DFT results

Within PBEsol+SOC, Cr1 Cu2 N1 Zn1 (space group P4/mmm, tetragonal) (-3% equibiaxial strain in (001)) is found to have a net magnetic moment of 0.23 μB per atom.